{"formula": "SiC", "sg": "P63mc", "case": "recoiling C atom, 4H polytype, on one of the polytype's inequivalent sites, bonded to 4 Si, 192-atom cell at 0 K, kicked along [0.01 0.04 -0.05 1], 69° from pointing at a bonded neighbour, on a line that passes 0.1 Å from the Si atom 3.1 Å ahead, one trajectory after a recoil of 67.5 eV", "xc": "r2SCAN molecular dynamics", "instantaneous KE of the primary recoil (t = 269.81 fs) [eV]": 0.93, "instantaneous KE of the primary recoil (t = 405.25 fs) [eV]": 1.61, "instantaneous KE of the primary recoil (t = 609.22 fs) [eV]": 0.18}
{"formula": "AlAs (aluminum arsenide)", "sg": "No. 216", "case": "arsenic recoil atom, bonded to 4 Al, 144-atom cell at 0 K, kicked about 3° off [111], 68° from pointing at a bonded neighbour, on a line that passes 2.1 Å from the Al atom 4.2 Å ahead, one trajectory after a recoil of 14.3 eV", "xc": "r2SCAN molecular dynamics", "instantaneous KE of the primary recoil (t = 675.8 fs) [eV]": 0.06, "instantaneous KE of the primary recoil (t = 1011.81 fs) [eV]": 0.04}